DFT results

Formula & Space group & System & Method & Remark & Result \\
\hline
monoclinic HZO & Pc, no. 7 & W–Sr defect pair (W_Hf–Sr_Hf), ordered alloy & r2SCAN & the host may rearrange around Sr_Hf–W_Hf(+3); the host may rearrange around Sr_Hf(+1) & binding energy of the complex (energy released on pairing) for Sr_Hf (q = +1) + W_Hf (q = +2) → (Sr_Hf–W_Hf) (q = +3) 0.20 eV \\
half-Heusler BiNiSc & F-43m, no. 216 & (111) slab, outermost layer Bi, subsurface Ni, from the bulk band edges & HSE06 & - & conduction band minimum below the vacuum level 4.37 eV \\
orthorhombic Zn2MgS3 & Imm2, no. 44 & N substitutional on S (N_S), 2b position, fractional coordinates 0, 0.5, 0.23, optimal growth conditions for forming the defect & r2SCAN with HSE06 band edges & - & ΔEf(q = 0) with the Fermi energy at the VBM 2.49 eV; ΔEf(q = -1) with the Fermi energy at the VBM 3.40 eV \\
ScAl2F9 & P-3m1 & (0001) surface, ending in half a plane of F over Al & r2SCAN & - & energy of occupied surface states above the valence band maximum 1.14 eV; bulk CBM minus lowest unoccupied surface-state energy 0.63 eV; mean of the two principal surface stresses (tension positive) -0.2 N/m \\